We ran r2SCAN+rVV10 on tetragonal (P42/nmc) HfO2 with Ti on 6.25% of the cation sites (clamped to the polar phase's (111) plane at +3% biaxial strain, in its own lowest orientation, one quasi-random Hf30Ti2O64 cell) (remark: the tetragonal cell is distorted, and is tetragonal only on average) and found that its Ti effective coordination number is 4.8, its mean bond length around Ti is 1.926 Å, its Hf effective coordination number is 6.4, its mean bond length around Hf is 2.125 Å, its O effective coordination number is 3.1 and its mean bond length around O is 2.110 Å. We ran r2SCAN+rVV10 on perovskite (SrTiO₃)_8 containing 4 substitutional Sn at Ti positions (one quasi-random cell, stress-free, space group Cc) (remark: not checked against measurements) and found that its effective coordination number (ECoN) of Ti is 5.8, its maximum Ti displacement from the ideal position is 0.09 Å, its mean bond distance around Sn is 2.040 Å, its shortest nearest-neighbour bond length at Sn sites is 2.017 Å, its effective coordination number (ECoN) of Sn is 6 and its maximum Sn displacement from the ideal position is 0.02 Å. When anatase TiO₂ co-doped with 1 Mg and 2 Ta on Ti sites per 8 formula units (lowest-energy arrangement identified, zero stress, space group Cm (No. 8)) is calculated with r2SCAN+rVV10 (remark: not checked against measurements), the effective coordination number (ECoN) of Ti is 5.9, the maximum Ti displacement from the ideal position is 0.09 Å, the mean bond distance around Mg is 2.037 Å, the shortest nearest-neighbour bond length at Mg sites is 1.985 Å, the effective coordination number (ECoN) of Mg is 5.8 and the maximum Mg displacement from the ideal position is 0.04 Å. When Hf₀.₅Zr₀.₅O₂ in the tetragonal P42/nmc phase with 12.5% titanium substitution on the cation sublattice (no applied stress, one SQS realization with cell contents Hf₁₄Zr₁₄Ti₄O₆₄) is calculated with r2SCAN+rVV10 (remark: the tetragonal cell is distorted, and is tetragonal only on average), the Ti effective coordination number is 4.8, the mean bond length around Ti is 1.914 Å, the Hf effective coordination number is 6.3, the mean bond length around Hf is 2.117 Å, the Zr effective coordination number is 6.5 and the mean bond length around Zr is 2.141 Å. We ran r2SCAN+rVV10 on the Ruddlesden-Popper phase Sr₃Ti₂O₇ (epitaxial (001) film fully strained on SrRuO₃, I4/mmm phase) (remark: not checked against measurements) and found that its effective coordination number (ECoN) of Ti is 6, its maximum Ti displacement from the ideal position is 0.04 Å and its maximum O displacement from the ideal position is 0.05 Å. We ran r2SCAN+rVV10 on a BaTiO₃-based perovskite alloy with 1 Al on the Ti sublattice and 1 F on the O sublattice per 8 formula units (lowest-energy arrangement identified, zero stress, space group Cm (No. 8)) (remark: not checked against measurements) and found that its effective coordination number (ECoN) of Ti is 5.3, its maximum Ti displacement from the ideal position is 0.27 Å, its mean bond distance around Al is 1.958 Å, its shortest nearest-neighbour bond length at Al sites is 1.926 Å, its effective coordination number (ECoN) of Al is 6 and its maximum Al displacement from the ideal position is 0.05 Å. When the Ruddlesden-Popper phase Ba₂TiO₄ (stress-free, space group Cmcm) is calculated with r2SCAN+rVV10 (remark: not checked against measurements; functionals give different space groups), the effective coordination number (ECoN) of Ti is 5.8, the maximum Ti displacement from the ideal position is 0.05 Å and the maximum O displacement from the ideal position is 0.09 Å. When (Al, H) co-doped rutile TiO₂ (1 Ti-site Al and 1 interstitial H in 8 f.u.) (lowest-energy arrangement considered, (110) film with in-plane lattice parameters fixed to those of MoO₂, SG P1) is calculated with r2SCAN+rVV10 (remark: not checked against measurements), the effective coordination number (ECoN) of Ti is 5.3, the maximum Ti displacement from the ideal position is 0.27 Å, the maximum O displacement from the ideal position is 0.19 Å, the mean bond distance around H is 0.975 Å, the shortest nearest-neighbour bond length at H sites is 0.975 Å and the effective coordination number (ECoN) of H is 1.